We ran r²SCAN on monoclinic MoTaTiSi₆ (space group P2, monoclinic) and found that its volume is 14 Å³ per atom.
We ran GGA-PBEsol on trigonal Ag₂Co (space group P3̄m1, trigonal) (remark: not the ground state) and found that its density is 10.35 g/cm³, its mean distance to the nearest neighbour is 2.692 Å, its lattice constant a is 2.736 Å, its lattice constant c is 6.800 Å and its mean distance from the Ag site to its 12 nearest neighbours is 2.768 Å.
When a sheet of SnSSe is calculated with WC (remark: doubtful: the gap is so narrow that the bands may be crossed or inverted), the calculated smallest direct gap is 0.613 eV.
When trigonal SnSi₄C (space group P3m1, trigonal) (+0.8% biaxial strain in the (0001) plane) is calculated with SCAN (remark: doubtful), the density of states within about 0.2 eV of the Fermi level is 0.146 states/eV per atom.
We ran GGA-PBE on rhombohedral Ga₆InSb₇ (space group R3m, rhombohedral) (+1% uniaxial strain along [11-20]) and found that its mean transverse strain is -0.253 %.
We ran r²SCAN on SnHgSeTe (space group Pmm2) (-1% uniaxial strain along [001]) and found that its longest distance from Sn to its first shell of neighbours is 3.335 Å and its mean transverse strain is 0.210 %.
We ran GGA-PBEsol on tetragonal ZnMgS₂ (space group P4/mmm, tetragonal) (remark: doubtful) and found that its density of states within about 0.2 eV of the Fermi level is 0.044 states/eV per atom.
When orthorhombic SiGe (space group Imm2, orthorhombic) (+2% biaxial strain in the (001) plane) is calculated with SevenNet-0 (machine-learned potential), the lowest optical phonon at the zone centre (negative if imaginary) is 71.39 cm⁻¹.
When tetragonal CoFe₆Mn (space group P4/mmm, tetragonal) (-0.5% biaxial strain in the (001) plane) is calculated with GGA-PBEsol, the density of states within about 0.2 eV of the Fermi level is 0.927 states/eV per atom, the spin polarisation near the Fermi level is 28.11 % and the largest spin moment on one atom is 2.276 μB.
When monoclinic Ni₃PtGeSi₃ (space group Pm, monoclinic) (+3% uniaxial strain along [001]) is calculated with DFT-LDA, the calculated band gap is 0.0 eV.
We ran MACE-MPA-0 (machine-learned potential) on tetragonal Al₂Ru (space group I4/mmm, tetragonal) (at 4 GPa) and found that its volume is 13 Å³ per atom.
We ran GGA-PBEsol on hexagonal RbC₈ (space group P6/mmm, hexagonal) (-1.5% biaxial strain in the (0001) plane) and found that its energy relative to the unstrained cell is 12.77 meV/atom and its mean in-plane stress, positive in tension is -10.65 GPa.